First-principles data

At the r2SCAN+rVV10 level, a shorted FeCAP made of (001)-oriented Pca21 Hf$_{0.5}$Zr$_{0.5}$O$_{2}$ and Mo(110) electrodes (8 cation planes thick, ordered alloy, bcc Mo strained to fit the film, abrupt single-domain model, polarization counted from cubic fluorite, with 1 O removed for each outermost cation at its top interface, polarized toward the top interface) (remark: not checked against measurements) shows a top-interface n-type SBH change from its stoichiometric value of -0.98 eV. At the r2SCAN+rVV10 level, a shorted FeCAP made of (001)-oriented Pca21 Hf$_{0.5}$Zr$_{0.5}$O$_{2}$ and W(110) electrodes (8 cation monolayers of ordered alloy, misfit taken up by straining the bcc W, abrupt interfaces, no domain walls, 1/6 ML of O added at the top interface (ML = one per outermost cation), downward polarization referred to cubic fluorite) (remark: not checked against measurements) shows a top-interface n-type SBH change from its stoichiometric value of -0.02 eV.